r2SCAN-L gives the (11$\bar{2}$0) Ga$_{2}$SeY$_{2}$ surface (space group R$\bar{3}$m, No. 166) (8.2 Å film) (remark: doubtful: it includes the strain energy of another functional's geometry) an E$_{surf}$ of 1.18 J/m².

hybrid DFT (HSE06) predicts that the (3 1 1) Ag$_{3}$Pt surface (space group Pm$\bar{3}$m, No. 221) (6.0 Å film) (remark: doubtful: it includes the strain energy of another functional's geometry) has an E$_{surf}$ of 1.16 J/m².

hybrid DFT (HSE06) predicts that the (101) surface of Mg4AlSn (space group P4/mmm) (7.7 Å film) (remark: doubtful: it includes the strain energy of another functional's geometry) has an E$_{surf}$ of 0.45 J/m².

hybrid DFT (HSE06) predicts that the (001) surface of Sc5SbTe4 (space group I4/m) (8.7 Å film) (remark: doubtful: it includes the strain energy of another functional's geometry) has an E$_{surf}$ of 0.38 J/m².

BEEF-vdW predicts that the (0 1 0) AsFe$_{5}$ surface (space group Cmmm, No. 65) (5.9 Å film) (remark: doubtful: it includes the strain energy of another functional's geometry) has an E$_{surf}$ of 2.74 J/m².

MACE-MPA-0 (machine-learned potential) gives the (1 1 0) Al$_{5}$Co$_{4}$Zn surface (space group P4/mmm, No. 123) (4.0 Å film) an E$_{surf}$ of 1.83 J/m².

hybrid DFT (HSE06) gives the (0 0 1) IrNb surface (space group Pmma, No. 51) (14.5 Å film) (remark: doubtful: it includes the strain energy of another functional's geometry) an E$_{surf}$ of 2.58 J/m².

PET-MAD-S 1.6 (machine-learned potential) gives the (11$\bar{2}$0) AtBaBiSr surface (space group R3m, No. 160) (7.5 Å film) an E$_{surf}$ of 0.52 J/m².

mBEEF gives the (1 0 0) Fe$_{3}$Ni surface (space group Immm, No. 71) (8.6 Å film) (remark: doubtful: it includes the strain energy of another functional's geometry) an E$_{surf}$ of 2.24 J/m².

DFT (PBEsol) predicts that the (100) surface of Ag7Cu2 (space group P-1) (19.2 Å film) (remark: doubtful: a label or description may not fit the structure that was computed) has an E$_{surf}$ of 1.29 J/m².

hybrid DFT (HSE06) gives the (1 1 0) LaMgSi$_{2}$ surface (space group I4$_{1}$/amd, No. 141) (7.6 Å film) (remark: doubtful: it includes the strain energy of another functional's geometry) an E$_{surf}$ of 1.06 J/m².

hybrid DFT (HSE06) gives the (11$\bar{2}$0) HfLaO$_{6}$Sb surface (space group P312, No. 149) (5.4 Å film) an E$_{surf}$ of 1.18 J/m².

r2SCAN+SOC gives the (11$\bar{2}$0) GaInN$_{2}$Sc$_{4}$ surface (space group P$\bar{6}$m2, No. 187) (6.4 Å film) (remark: doubtful: it includes the strain energy of another functional's geometry) an E$_{surf}$ of 1.48 J/m².

hybrid DFT (HSE06) predicts that the (0 1 0) Cd$_{2}$HgSeTe$_{2}$ surface (space group Cmc2$_{1}$, No. 36) (3.9 Å film) has an E$_{surf}$ of 0.15 J/m².

DFT-LDA gives the (10-10) surface of NaGeSb (space group P63mc) (10.4 Å film) (remark: doubtful: it includes the strain energy of another functional's geometry) an E$_{surf}$ of 0.75 J/m².

mBEEF gives the (10-10) surface of CsVI3 (space group P63/mmc) (13.8 Å film) (remark: not the ground state; doubtful: it includes the strain energy of another functional's geometry) an E$_{surf}$ of 0.09 J/m².

DFT (PBEsol) gives the (11$\bar{2}$0) ordered Cs$_{1.5}$Rb$_{1.5}$Bi surface (space group P3m1, No. 156) (12.9 Å film) an E$_{surf}$ of 0.19 J/m².

SevenNet-l3i5 (machine-learned potential) predicts that the (1 0 0) Bi$_{4}$SbY$_{5}$ surface (space group Immm, No. 71) (6.6 Å film) has an E$_{surf}$ of 0.92 J/m².

DFT (r2SCAN) gives the (0001) Co$_{2}$Rh$_{7}$ surface (space group P$\bar{3}$1m, No. 162) (12.8 Å film) (remark: not the ground state) an E$_{surf}$ of 1.75 J/m².

DFT (r2SCAN) predicts that the (0 0 1) Al$_{4}$Cu$_{7}$Ga surface (space group P$\bar{1}$, No. 2) (6.3 Å film) has an E$_{surf}$ of 1.15 J/m².

DFT (PBEsol) predicts that the (001) surface of YNiIn2 (space group Cmcm) (10.9 Å film) has an E$_{surf}$ of 1.46 J/m².

DFT (r2SCAN) gives the (11$\bar{2}$0) FeO$_{2}$Pt surface (space group R$\bar{3}$m, No. 166) (4.2 Å film) an E$_{surf}$ of 1.27 J/m².

DFT (PBEsol) predicts that the (1 0 0) Ni$_{4}$O$_{5}$Zn surface (space group C2/m, No. 12) (8.5 Å film) (remark: not the ground state; doubtful) has an E$_{surf}$ of 0.46 J/m².

DFT (PBEsol) predicts that the (1 1 0) CuIr$_{2}$Sc$_{3}$ surface (space group P4/mmm, No. 123) (6.7 Å film) has an E$_{surf}$ of 1.72 J/m².